Simulation summary

K2Pd2CoS4 in Fmmm
functional: LDA
density of states within about 0.2 eV of the Fermi energy: 0.411 states/eV per atom
spin polarisation of the electronic states near the Fermi level: -99.52 %
largest local magnetic moment (spin contribution): 0.892 Bohr magnetons